Simulation summary

Task: estimate the r2SCAN+rVV10 with HSE06 band edges result for CoAl2O4(100) with a ZnGa2O4(100) overlayer.
Answer: VBM of ZnGa2O4 relative to CoAl2O4 -1.50 eV and CBM of ZnGa2O4 relative to CoAl2O4 -2.17 eV

Q: What does r2SCAN+rVV10 give for the tetragonal HfO2(101)/Ge(111) interface, fit 2?
A: The interfacial work of separation is 1.04 J/m², the minimum interfacial distance is 1.90 Å and the dipole-induced potential shift at the interface is -1.03 eV.

Task: estimate the r2SCAN+rVV10 with HSE06 band edges result for a TiSi2(010) [Cmcm] contact to CaS(100) (remark: this method failed a lab check: a barrier's change between two metals on one substrate).
Answer: barrier height Φ_Bn 0.853 eV and barrier height Φ_Bp 2.54 eV

Task: estimate the r²SCAN result for rhombohedral intermetallic TaAl (space group R-3m).
Answer: cell volume per atom 16.2 Å³ per atom

Q: What does r²SCAN give for Ru3Al on an amorphous HfO2 substrate (remark: a learned potential made the glass)?
A: The vacuum work function of the separated metal slab is 4.37 eV and the work of adhesion W_ad for rigid separation is 2.42 J/m².

Q: What does r2SCAN+rVV10 give for the ZrN(100)/FeNi(001) interface, fit 3?
A: The interfacial work of separation is 2.87 J/m², the minimum interfacial distance is 2.02 Å and the contact potential across the interface is -2.36 eV.

Q: What does r2SCAN+rVV10 give for the Rb2O(100)/Sr4As2O(001) interface?
A: The interfacial work of separation is 0.887 J/m², the minimum interfacial distance is 2.44 Å and the dipole-induced potential shift at the interface is -4.96 eV.

Task: estimate the r2SCAN+rVV10 with HSE06 band edges result for P-3m1 MgI2(0001) on F-43m GaAs(111)A, fit 2.
Answer: VBM of MgI2 relative to GaAs -2.49 eV and CBM of MgI2 relative to GaAs 0.338 eV

Q: What does r2SCAN+rVV10 with HSE06 band edges give for a LaGa2(0001) contact to cubic C(111) (remark: this method failed a lab check: a barrier's change between two metals on one substrate)?
A: The barrier height Φ_Bn is 3.56 eV and the barrier height Φ_Bp is 1.75 eV.

Task: estimate the r2SCAN+rVV10 result for the Ta3Al2C(110)/LiI(110) interface (remark: this method failed a lab check: work of separation).
Answer: interfacial work of separation 0.687 J/m²

Q: What does r2SCAN+rVV10 give for Pm-3m HoRh(110) on Fm-3m KCl(100) (remark: this method failed a lab check: work of separation)?
A: The interfacial work of separation is 0.465 J/m².

Task: estimate the r2SCAN+rVV10 result for the Ir(001)/thortveitite-type Sc2Si2O7(111) interface.
Answer: interface distance d_int 1.61 Å